According to Boltzmann equation in the hybrid HSE06, Cu5ZnO8 (I-4m2) has a coherence fraction κ_C/κ_L at 300 K (HSE06, BTE) of 3.97 % and a phonon ⟨Γ/ω⟩ at 300 K (HSE06, BTE) of 1.51 %.